[the Boltzmann equation for a metal (on r2SCAN's electron-phonon coupling, with PBEsol's spin-orbit correction)] Li₈Au (I4/mmm, #139): mean free path of electrons at 300 K in r2SCAN, with any correction for spin-orbit coupling = 7.9 nm, phonon-limited resistivity at 300 K = 20.96 μΩ cm, resistivity at 300 K of a square wire 8 nm wide in r2SCAN, with any correction for spin-orbit coupling = 32.0 μΩ cm, Drude lifetime of the electrons at 300 K in r2SCAN, with any correction for spin-orbit coupling = 10.1 fs, ratio of the highest to the lowest resistivity by direction in r2SCAN, with any correction for spin-orbit coupling = 1.09, phonon-limited resistivity at 300 K along the best direction in r2SCAN, with any correction for spin-orbit coupling = 19.85 μΩ cm
[the Boltzmann equation for a metal (on r2SCAN's electron-phonon coupling, with PBEsol's spin-orbit correction)] ordered Hf₀.₈Zr₀.₂C (I4/m, #87): mean free path of electrons at 300 K in r2SCAN, with any correction for spin-orbit coupling = 25.0 nm, phonon-limited resistivity at 300 K in r2SCAN, with any correction for spin-orbit coupling = 15.02 μΩ cm, resistivity at 300 K of a square wire 8 nm wide in r2SCAN, with any correction for spin-orbit coupling = 42.4 μΩ cm, Drude lifetime of the electrons at 300 K in r2SCAN, with any correction for spin-orbit coupling = 29.1 fs, ratio of the highest to the lowest resistivity by direction = 1.00, phonon-limited resistivity at 300 K along the best direction = 14.98 μΩ cm
[phonons alone in r2SCAN, at 300 K] Pd₅AlP (P4/mmm, #123): mean free path of electrons at 300 K in r2SCAN, with any correction for spin-orbit coupling = 24.0 nm, phonon-limited resistivity at 300 K = 14.83 μΩ cm
[phonons alone in r2SCAN, at 300 K] Ti₂ZnN (Cmcm, #63): mean free path of electrons at 300 K in r2SCAN, with any correction for spin-orbit coupling = 3.8 nm, phonon-limited resistivity at 300 K in r2SCAN, with any correction for spin-orbit coupling = 54.54 μΩ cm